DFT results

tetragonal Mo5W4 (I4/mmm), substitutional vanadium impurity at the W site, 25% V doping by r²SCAN+SOC → DOS near EF (about ±0.4 eV) 0.481 states/eV per atom
tetragonal BeGeSb2 (I-42d) by r²SCAN+D3(BJ) → formation energy per atom 0.02 eV/atom
tetragonal GaCo8 (I4/mmm) by HSE06 → net magnetization 1.55 μB/atom
tetragonal germanium disulfide (P42/nmc), substitutional vanadium impurity at the Ge site, 1 out of 8 by LDA (remark: doubtful: it includes the strain energy of another functional's geometry) → ΔE_sub -0.81 eV
Ga2Te5 (I4/m), Ag substituting for Ga, 1 in 8 by AM05 (remark: doubtful: it includes the strain energy of another functional's geometry) → ΔE_sub 1.86 eV
tetragonal barium orthogermanate (I4/mmm), (001) facet, film thickness 12.9 Å by HSEsol → computed lowest direct bandgap 3.492 eV
rhombohedral Al5GaSb6 (R3), neutral V_Al (site 1 of 3), relative to the pure elements, supercell of 48 atoms by r²SCAN+D3(BJ)+SOC (remark: doubtful: it includes the strain energy of another functional's geometry) → E_form 2.98 eV
rhombohedral GaZnPdCa (R3m) by PBEsol → DOS near EF (about ±0.2 eV) 0.502 states/eV per atom, Fermi velocity averaged over the Fermi surface 5.789 10⁵ m/s